We ran r²SCAN+rVV10 on sodium tetrahydroxoborate [P2₁/c] and found that its mean Bader basin volume (Na) is 8.3 Å³, its mean Bader basin volume (H) is 2.1 Å³, its mean Bader basin volume (B) is 1.2 Å³ and its mean Bader basin volume (O) is 16.3 Å³.
We ran r²SCAN shifted to the HSE06 gap on CuGd₂KS₄ [Cmcm] and found that its refractive index at long wavelengths is 2.39, its electronic permittivity is 5.71, its refractive index at 589 nm is 2.57, its birefringence at long wavelengths is 0.141, its birefringence at 589 nm is 0.181 and its onset of direct absorption at 1 per μm is 2.28 eV.
We ran DFT (r2SCAN) on ordered Cs₀.₅K₀.₅LiTe [P4mm] and found that its r2SCAN gap without the coupling is 2.77 eV.
When C5H7Cl2NO2 [P21/c] is calculated with hybrid DFT (HSE06), the calculated band gap is 4.09 eV.